DFT results

1. α-cristobalite SiO2(101) slab bearing 4.9 single silanols (≡Si-OH) per square nanometer of surface, band of the torsion of OH bonded to Si (mixed with the skeletal bend at C bonded to three C and Ru; one mode per cell) at the reacting site after the step O-H* + Ru(EtCp)(dmpd) → O-Ru(dmpd)* + EtCpH (dmpd = 2,4-dimethylpentadienyl), slab model with a cell area of 1.6 nm²: GGA-PBEsol (remark: not checked against measurements; the product may have lower forms; less sure, as it couples to atoms that were held) IR intensity per cell with the field normal to the surface 9.8 km/mol
2. Si(001)-(2×1) surface terminated with hydrogen except at the reaction site, band of the bend of SiH bonded to three Si (2 modes per cell) at the reacting site after the step H2O(g) → OH* + H* (at the two atoms of one dimer (bare Si and bare Ge)), slab model with a cell area of 2.4 nm²: GGA-PBEsol (remark: not checked against measurements; the product may have lower forms) IR intensity per cell with the field normal to the surface 0.0 km/mol
3. β-Si3N4(0001) with 6.0 NH2 and 6.0 NH per nm², band of the Si-N stretch of NH2 bonded to Hf and Si (3 modes per cell) at the reacting site after the step N-H* + HfI4 → N-HfI3* + HI, 1.5 nm² cell: GGA-PBEsol (remark: not checked against measurements; the product may have lower forms) IR intensity per cell with the field normal to the surface 99 km/mol
4. Ge(111), with one H on each top Ge atom, band of the antisymmetric deformation of CH3 bonded to N (mixed with the umbrella of CH3 bonded to N; 12 modes per cell) at the reacting site after the step Ge-H* + Hf(NMe2)4 → Ge-Hf(NMe2)3* + HNMe2, 1.2 nm² cell: rev-vdW-DF2 (remark: not checked against measurements; the product may have lower forms) IR intensity per cell with the field normal to the surface 17 km/mol
5. a-InGaZnO4 with 6.9 surface OH sites per nm², band of the Ga-O stretch of O bonded to Al, Ga and In (mixed with the Al-O stretch of O bonded to Al, Ga and In; skeletal bend at In bonded to five O; one mode per cell) at the reacting site after the step O-H* + AlMe3 → O-AlMe2* + CH4, slab model with a cell area of 1.2 nm²: rev-vdW-DF2 (remark: not checked against measurements; one small patch, and a learned potential made the glass; the product may have lower forms) IR intensity per cell with the field normal to the surface 40 km/mol
6. hydroxylated α-Al2O3(0001), with 15.3 bridging OH per nm², band of the antisymmetric Si-C stretch of CH3 bonded to Si (mixed with the Al-O stretch of OH bonded to two Al; rock of CH3 bonded to Si; 2 modes per cell) at the reacting site before the step O-SiMe3* + ZnEt2 → O-ZnEt* + SiMe3Et (earlier: SiMe3(NMe2) binds at O-H and loses NMe2 as HNMe2), 1.4 nm² cell: GGA-PBEsol (remark: not checked against measurements) IR intensity per cell with the field normal to the surface 26 km/mol